Zn3Al2SnO8 (Cm) was studied in r2SCAN (remark: doubtful), where its hole effective mass mh* harmonically averaged over directions equals 2.009 m0. defect chalcopyrite CdGa2Se4 (+4.5% biaxial strain parallel to (001), zero out-of-plane strain) was studied in r2SCAN, where its hole effective mass mh* harmonically averaged over directions equals 0.501 m0, its strain-induced change in total energy equals 23.95 meV per atom and its ⟨σ∥⟩ (tension positive) equals 2.979 GPa. Within LDA, LiBiO3 (R-3c) (remark: doubtful) is found to have a hole effective mass mh* harmonically averaged over directions of 2.521 m0. Within PBE+D3(BJ), hexagonal Cl1 Te1 Y1 (P63mc) is found to have a hole effective mass mh* harmonically averaged over directions of 0.834 m0, a Hill-averaged shear modulus GH of 11.55 GPa, a Young's modulus (Voigt–Reuss–Hill average) of 29.37 GPa, a c11 of 63.73 GPa and a c12 of 20.66 GPa.